Computed values

Q: What does a mean-field microkinetic model on RPBE//rev-vdW-DF2 (worse than guessing on published processes) give for thermal ALD of Rh on the Rh(111) surface from alternating pulses of [RhCl(CO)2]2 and H2 (doses: 10 Pa for 2 s then 100 Pa for 10 s, with 5 s purges) (remark: this model missed its lab check; the model has no sink for the precursor's carbon, so any that stays limits growth; no sign that the precursor is stable)?
A: The highest temperature of the ALD window, scanned from 50 to 400 °C is 175 °C.

Task: estimate the a mean-field microkinetic model on r²SCAN+rVV10//rev-vdW-DF2 (worse than guessing on published processes) result for three-step thermal Ir ALD on Ir(111) (Ir(Me-amd)(CO)2 → O2 → H2) (doses: 10 Pa for 2 s then 100 Pa for 10 s then 100 Pa for 10 s, with 5 s purges, Me-amd: N,N'-dimethylacetamidinate) (remark: this model missed its lab check; the model has no sink for the precursor's carbon, so any that stays limits growth; no sign that the precursor is stable).
Answer: highest temperature of the ALD window, scanned from 50 to 400 °C 325 °C